Crystal	Symmetry	Functional	Remark	Mixing energy relative to NaCN and KCN in the Pmmn structure [meV atom⁻¹]
orthorhombic K3NaC4N4	#42	vdW-DF3-opt1	doubtful: the cell and its end members may not have kept one structure	8.065